rev-vdW-DF2//r2SCAN+rVV10 gives the reaction O-H* + HfCl4 → O-HfCl3* + HCl at a full inhibitor layer of (dimethylamino)trimethylsilane (bound by SiMe3(NMe2) + H* → SiC3H9* + C2H7N; 2.8 per nm²) on a-SiO₂ slab with 4.1 surface OH per nm² (lateral cell area: 1.45 nm²) (remark: not checked against measurements; one patch of a glass that a learned potential made; the slab has a lower form) a transition-state energy (relative to the separated reactants) of 0.97 eV, an activation barrier (from the adsorbed state) of 1.36 eV, a shift of the transition-state energy by the inhibitor (inhibited less uninhibited surface, each at its best site) of 1.44 eV, a reaction energy (from the separated reactants to the adsorbed products) of 0.29 eV and a reaction energy (from the separated reactants to the separated products) of 0.55 eV. B2GP-PLYP-D3(BJ)//ωB97X-D3(BJ) predicts that S⁻ formation from gaseous FeS₂ by electron-induced ion-pair dissociation, leaving FeS⁺ (remark: not checked against measurements; a ground state's spin is unsure) has a thermochemical threshold energy at 0 K of 8.48 eV. ωB97X-D3(BJ) gives the pre-reactive complex in the gas-phase reaction of HfCl₄ with Si(OCH₃)(OSiH₃)₃ to give Hf(CH₃O)Cl₃ and SiCl(OSiH₃)₃ (singlet; second reactant: a molecular model of a methoxy group; surface modeled: silica) a Si-Cl distance (bond that the reaction forms) of 3.50 Å and a Si-Cl Mayer bond order (bond that the reaction forms) of 0.03. HSE06 predicts that wurtzite Ga₀.₇₅Sc₀.₂₅N doped with 16.7% Y on the cation sites (unstressed, disorder represented by a single Ga₂₈Sc₁₂Y₈N₄₈ quasirandom cell) (remark: not checked against measurements) has a longitudinal sound speed along c at open circuit of 6.62 km/s. LAK ΔSCF on r2SCAN geometries gives an O atom (neighbours In at 2.11 Å (which has 6 O), In at 2.16 Å (5 O), In at 2.17 Å (6 O), In at 2.37 Å (6 O)) in low-density amorphous structure of InGaZnO₄ at 5.24 grams per cubic centimetre (defect-free, melt-quenched sample 8) (remark: not checked against measurements; a learned potential made the glass) a core-level O 1s binding-energy shift (relative to its element's mean in the defect-free film) of -0.21 eV. HSE06 on r2SCAN+rVV10 geometries predicts that a stack of MoS2, MoS2 and WS2 (bottom to top) in AbA CaC AbA stacking (sites lettered from the bottom, anions in capitals, strained to a common lattice) (remark: not checked against measurements) has a share of the conduction band minimum on layer 2 from the bottom of 100 % and a share of the conduction band minimum on layer 3 from the bottom of 0.00 %. PBE0-D3(BJ)//ωB97X-D3(BJ) gives the gas-phase DEA reaction e⁻ + AgS → Ag + S⁻ (remark: not checked against measurements) a thermochemical threshold energy at 0 K of 0.23 eV. r²SCAN gives Mn on Mg's site in MgO (Fm-3m) (neutral, 5 unpaired electrons) a displacement of Mn from the lattice site of 0.00 Å. r2SCAN ΔSCF predicts that Sc_Al in AlN (charge 0, atom: N with 4 Al at 1.91 to 1.93 Å, 3.0 Å from the defect) (remark: such values missed their lab check) has a core-level N 1s binding-energy shift (relative to the perfect crystal) of 0.19 eV, an initial-state part of the N 1s shift (relative to the perfect crystal) of 0.29 eV and a final-state (screening) part of the N 1s shift (relative to the perfect crystal) of -0.10 eV. CCSD(T)//ωB97X-D3(BJ) gives dissociative ionization of gaseous Co(CO)(NO)(PH₃) by electron impact to give Co(CO)(NO) + PH₃⁺ + 2 e⁻ (remark: not checked against measurements; some of this molecule's thresholds have a large triples correction) a thermochemical threshold energy at 0 K of 11.21 eV. r2SCAN+rVV10 with HSE06 band edges predicts that H_S in tungstenite (WS₂) (P6₃/mmc, no. 194) (dopant-favourable growth limit, (Δμ_H, Δμ_S) = (-0.71, -1.37) eV with respect to the elements) (remark: not checked against measurements) has a formation energy with Fermi level at valence band top (charge +1) of 2.03 eV, a formation energy with Fermi level at valence band top (charge 0) of 2.38 eV, a formation energy with Fermi level at valence band top (charge -1) of 3.41 eV, a formation energy with Fermi level at valence band top (charge -2) of 5.30 eV and a formation energy with Fermi level in mid gap of 2.38 eV. ωB97X-D3(BJ) predicts that the product complex of the gas-phase ligand exchange SiH3N(CH3)2 + Al(C2H5)3 → SiH2(CH2CH3)(N(CH3)2) + AlH(C2H5)2 (multiplicity: singlet) has a Al-H distance (bond that the reaction forms) of 1.61 Å and a Al-H Mayer bond order (bond that the reaction forms) of 0.97. r2SCAN+rVV10 gives a single Ir adatom on Si(110), with one H on each top Si atom (including any reaction with the surface) (remark: this method missed its lab check; it reacts with the surface, and a lower structure may well be missing) a binding energy against the free atom (positive if bound) of 5.43 eV. HSE06 ΔSCF on r2SCAN geometries gives Si_Hf in monoclinic HfO₂ (charge 0, atom: O with 1 Si at 1.64 Å and 2 Hf at 2.07 to 2.17 Å, 1.6 Å from the defect) (remark: such values missed their lab check) a core-level O 1s binding-energy shift (relative to the same site in the perfect crystal) of 1.07 eV and a core-level O 1s binding-energy shift (relative to the mean over O's sites in the perfect crystal) of 0.81 eV. PBE0-D3(BJ) gives gaseous Rh(C5Me5)(CO)2 a shortest Rh-C distance (centre to ligand) of 1.849 Å, a longest Rh-C distance (centre to ligand) of 2.281 Å, an intrinsic atomic orbital charge on the central Rh of 0.54 e and a Bader charge on the central Rh of 0.46 e. r²SCAN predicts that sigma-9 (114)[11̄0] symmetric tilt grain boundary in bcc Mo containing Fe (site of lowest segregation energy, one solute atom per 0.84 nm²) has a shortest Fe-Mo distance from the solute of 2.47 Å, a Bader charge of the Fe solute of -0.42 e, a Hirshfeld magnetic moment of the Fe solute of 2.18 μB and a Voronoi volume of the Fe solute of 14.0 Å³.